## wurtzite AlN with Gd replacing Al at the 180° domain wall on (21$\bar{3}$0), IDB* with kinks 2.5 u.c. apart, migration step = shift of the existing kinks, q = 0, A$_{wall}$ = 82 Å² per defect
r2SCAN+rVV10 results
remark: not checked against measurements; a deeper place may be missing
defect-to-DW binding energy (positive means attraction): 0.058 eV

## gas-phase dissociative ionization e⁻ + Ru(PhEt)(cod) → Ru(cod) + PhEt⁺ + 2 e⁻, PhEt: ethylbenzene, cod: 1,5-cyclooctadiene
ωB97M-V//ωB97X-D3(BJ) results
remark: not checked against measurements
thermochemical reaction threshold ΔE(0 K): 11.21 eV

## unpassivated, adsorbate-free Si(001) surface, 2×1, reaction SiF4(g) → SiF3* + F* (dissociative adsorption; the two halves go to the two atoms of one dimer) at whichever two nearby dimer atoms give the lowest path (bare Si and bare Si), surface cell area 2.36 nm²
r2SCAN+rVV10 results
remark: not checked against measurements
E$_{ads}$ before reaction (negative = bound): -0.32 eV
energy of reaction, from isolated reactants to product: -1.81 eV

## tetragonal (P42/nmc) Hf$_{0.5}$Zr$_{0.5}$O$_{2}$ doped with La on 6.25% of the cation sites, with compensating vacancies on 1.56% and uncompensated vacancies on 3.12% of the O sites, zero pressure, one Hf$_{15}$Zr$_{15}$La$_{2}$O$_{61}$ SQS
r²SCAN results
remark: not checked against measurements; the tetragonal cell is distorted, and is tetragonal only on average
calculated E$_{gap}$ (counting any defect levels): 1.4 eV

## two-atom system of uncharged K and Os in free space, pair energy minus the sum of the isolated-atom energies, lowest state found
scalar-relativistic ωB97M-V results
remark: not checked against measurements; lacks spin-orbit coupling, which matters here
interatomic potential at 1.6 Å: 9.685 eV
interatomic potential at 1.8 Å: 3.926 eV
interatomic potential at 2 Å: 1.545 eV
interatomic potential at 2.2 Å: 0.196 eV
interatomic potential at 2.4 Å: -0.562 eV

## gaseous Si(vinyl)Cl2, name: dichloro(vinyl)silicon
CCSD(T)//ωB97X-D3(BJ) results
remark: not checked against measurements
vertical IP: 8.28 eV
IP_ad: 7.10 eV
vertical electron affinity: 1.44 eV
adiabatic electron affinity: 2.33 eV
E(neutral) − E(anion) at the anion's equilibrium geometry: 3.19 eV

## one Ru atom replacing one Si atom 4.4 Å under the Si-terminated (112) face of WSi$_{2}$ in its tetragonal form, Ru does not stay on-site when relaxed
rev-vdW-DF2 results
remark: this method missed its lab check on pure metals
E$_{sub}$ (Ru replacing Si, solid Ru and Si as references): 2.40 eV

## amorphous InGaZnO$_{4}$ quenched at 3 K/ps, O atom (bonded to 1 In, 1 Ga and 2 Zn; to 1 In and 3 Zn without the defect; 2.91 Å from the defect) at an O vacancy holding one H (charge -1; as H on metal; the missing O was bonded to 2 In, 1 Ga and 1 Zn; nearest metals In at 1.3 Å, In at 2.1 Å, Ga at 2.3 Å, Zn at 2.7 Å and Ga at 3.4 Å)
r²SCAN results
remark: such values missed their lab check; a learned potential made the glass; metals trap two of the electrons, and in HSE06 such forms are almost never as stable as charge +1
¹⁷O NMR quadrupolar coupling parameter C_Q: 2.50 MHz
quadrupolar asymmetry parameter η$_{Q}$: 0.77